Simulation summary

Formula; Case; Theory; Remark; Core-level Hf 4f7/2 binding-energy shift (relative to the substrate's own line) [eV]; Initial-state part of the Hf 4f7/2 shift (relative to the substrate's own line) [eV]; Final-state (screening) part of the Hf 4f7/2 shift (relative to the substrate's own line) [eV]
bare monoclinic HfO2(-111); "surface Hf atom (bonded to 6 O and H; 1.1 Å below the adsorbate-free surface's top heavy atom) beside intact adsorbed B2H6, coverage 0.76 per nm²"; r2SCAN ΔSCF on r2SCAN+rVV10 geometries; "its lab check passed, but had no case like this; at best metastable, as a reacted form is lower; less sure for a transition metal in a compound"; 0.22; 0.16; 0.06